Calculated properties

According to r2SCAN, AgAsS2 in Cc has a mean Bader basin volume (Ag) of 20.6 Å³, a mean Bader basin volume (As) of 18.3 Å³ and a mean Bader basin volume (S) of 23.3 Å³.
At the r2SCAN level, As5SbSn4 in I4/mmm shows a mean Bader basin volume (Sn) of 22.0 Å³, a mean Bader basin volume (Sb) of 24.3 Å³ and a mean Bader basin volume (As) of 25.4 Å³.
According to r2SCAN, AsFe2NSr in Cmcm has a mean Bader basin volume (Sr) of 16.1 Å³, a mean Bader basin volume (Fe) of 12.6 Å³, a mean Bader basin volume (As) of 22.2 Å³ and a mean Bader basin volume (N) of 14.4 Å³.
According to r2SCAN+rVV10, diindium pentatelluride(II) has a mean Bader basin volume (In) of 22.9 Å³ and a mean Bader basin volume (Te) of 39.8 Å³.
According to r2SCAN, Cu2NiZn in I-4m2 has a mean Bader basin volume (Ni) of 11.9 Å³, a mean Bader basin volume (Cu) of 11.5 Å³ and a mean Bader basin volume (Zn) of 11.2 Å³.
At the r2SCAN level, Ba2Ni3CuSi2 in P3m1 shows a mean Bader basin volume (Ba) of 28.1 Å³, a mean Bader basin volume (Ni) of 16.3 Å³, a mean Bader basin volume (Cu) of 16.1 Å³ and a mean Bader basin volume (Si) of 19.7 Å³.
According to r2SCAN, B6YZr2 in P6/mmm has a mean Bader basin volume (Y) of 12.2 Å³, a mean Bader basin volume (Zr) of 12.5 Å³ and a mean Bader basin volume (B) of 10.1 Å³.
According to r2SCAN+U, F9Li2Rb3V in C2/m has a mean Bader basin volume (Rb) of 23.3 Å³, a mean Bader basin volume (Li) of 3.4 Å³, a mean Bader basin volume (V) of 6.4 Å³ and a mean Bader basin volume (F) of 15.4 Å³.
At the r2SCAN+rVV10 level, C12H8CuN5S2 in P-1 shows a mean Bader basin volume (Cu) of 13.2 Å³, a mean Bader basin volume (C) of 10.0 Å³, a mean Bader basin volume (N) of 16.9 Å³, a mean Bader basin volume (H) of 6.3 Å³ and a mean Bader basin volume (S) of 24.3 Å³.
At the r2SCAN+rVV10 level, C3H9N3O2 in P212121 shows a mean Bader basin volume (C) of 6.2 Å³, a mean Bader basin volume (H) of 4.1 Å³, a mean Bader basin volume (O) of 16.3 Å³ and a mean Bader basin volume (N) of 15.2 Å³.
According to r2SCAN, CuRhZr4 in I422 has a mean Bader basin volume (Zr) of 18.7 Å³, a mean Bader basin volume (Rh) of 22.9 Å³ and a mean Bader basin volume (Cu) of 18.1 Å³.
According to r2SCAN, Al3C4Sc5 in P4/mbm has a mean Bader basin volume (Sc) of 10.6 Å³, a mean Bader basin volume (Al) of 15.6 Å³ and a mean Bader basin volume (C) of 18.8 Å³.
According to r2SCAN+rVV10, C26H36B10O8 in P-1 has a mean Bader basin volume (C) of 8.8 Å³, a mean Bader basin volume (H) of 7.7 Å³, a mean Bader basin volume (B) of 5.6 Å³ and a mean Bader basin volume (O) of 15.5 Å³.
At the r2SCAN level, MnAu4Zn5 in P4/mmm shows a mean Bader basin volume (Mn) of 13.0 Å³, a mean Bader basin volume (Au) of 20.1 Å³ and a mean Bader basin volume (Zn) of 12.1 Å³.
According to r2SCAN, Bi6O12Ta in R-3 has a mean Bader basin volume (Bi) of 18.4 Å³, a mean Bader basin volume (Ta) of 9.2 Å³ and a mean Bader basin volume (O) of 14.3 Å³.
At the r2SCAN level, C49-titanium disilicide shows a mean Bader basin volume (Ti) of 9.8 Å³ and a mean Bader basin volume (Si) of 16.4 Å³.
According to r2SCAN+rVV10, Ba2ZnSbP in P21/m has a mean Bader basin volume (Ba) of 30.3 Å³, a mean Bader basin volume (Zn) of 20.7 Å³, a mean Bader basin volume (Sb) of 51.0 Å³ and a mean Bader basin volume (P) of 35.7 Å³.
At the r2SCAN level, H3LiMn in Pmmn shows a mean Bader basin volume (Li) of 3.4 Å³, a mean Bader basin volume (Mn) of 10.9 Å³ and a mean Bader basin volume (H) of 7.1 Å³.
At the r2SCAN+U level, cobalt metavanadate in P21/c shows a mean Bader basin volume (Co) of 8.6 Å³, a mean Bader basin volume (V) of 6.5 Å³ and a mean Bader basin volume (O) of 11.9 Å³.
According to r2SCAN, C3Fe3Mn4Sc2 in C2/c has a mean Bader basin volume (Sc) of 10.1 Å³, a mean Bader basin volume (Mn) of 10.5 Å³, a mean Bader basin volume (Fe) of 15.7 Å³ and a mean Bader basin volume (C) of 10.5 Å³.
According to r2SCAN, CdKN3O6 in R3 has a mean Bader basin volume (K) of 21.2 Å³, a mean Bader basin volume (Cd) of 14.1 Å³, a mean Bader basin volume (N) of 8.9 Å³ and a mean Bader basin volume (O) of 14.7 Å³.
At the r2SCAN level, H3LiRh in Pm-3m shows a mean Bader basin volume (Li) of 3.6 Å³, a mean Bader basin volume (Rh) of 18.8 Å³ and a mean Bader basin volume (H) of 5.6 Å³.
According to r2SCAN+rVV10, Al2Cl8In in C2/m has a mean Bader basin volume (In) of 20.2 Å³, a mean Bader basin volume (Al) of 4.6 Å³ and a mean Bader basin volume (Cl) of 33.8 Å³.
According to r2SCAN, BaCaIn4Rh2 in Amm2 has a mean Bader basin volume (Ba) of 25.6 Å³, a mean Bader basin volume (Ca) of 15.3 Å³, a mean Bader basin volume (Rh) of 24.5 Å³ and a mean Bader basin volume (In) of 25.7 Å³.
At the r2SCAN level, Fe in P63/mmc shows a mean Bader basin volume (Fe) of 12.2 Å³.
At the r2SCAN+U level, NiO9P2Sb in Pnma shows a mean Bader basin volume (Ni) of 7.8 Å³, a mean Bader basin volume (Sb) of 8.8 Å³, a mean Bader basin volume (P) of 2.8 Å³ and a mean Bader basin volume (O) of 15.6 Å³.
According to r2SCAN+rVV10, Bi2CuS5Zr in Cmc21 has a mean Bader basin volume (Bi) of 23.5 Å³, a mean Bader basin volume (Cu) of 12.7 Å³, a mean Bader basin volume (Zr) of 12.6 Å³ and a mean Bader basin volume (S) of 24.4 Å³.
At the r2SCAN level, BiCs3O8P2 in P-3m1 shows a mean Bader basin volume (Cs) of 33.0 Å³, a mean Bader basin volume (Bi) of 17.5 Å³, a mean Bader basin volume (P) of 2.8 Å³ and a mean Bader basin volume (O) of 16.9 Å³.
At the r2SCAN level, CaHfO7Ti2 in P-1 shows a mean Bader basin volume (Ca) of 11.3 Å³, a mean Bader basin volume (Hf) of 10.0 Å³, a mean Bader basin volume (Ti) of 7.0 Å³ and a mean Bader basin volume (O) of 13.0 Å³.
According to r2SCAN, HfNi2Ti3 in Cmcm has a mean Bader basin volume (Hf) of 18.4 Å³, a mean Bader basin volume (Ti) of 13.0 Å³ and a mean Bader basin volume (Ni) of 17.8 Å³.
According to r2SCAN+rVV10, Y7C2NI12 in P-1 has a mean Bader basin volume (Y) of 15.7 Å³, a mean Bader basin volume (C) of 16.2 Å³, a mean Bader basin volume (N) of 15.0 Å³ and a mean Bader basin volume (I) of 49.0 Å³.
At the r2SCAN level, CoN6Ti5 in C2/m shows a mean Bader basin volume (Co) of 8.8 Å³, a mean Bader basin volume (Ti) of 7.5 Å³ and a mean Bader basin volume (N) of 11.1 Å³.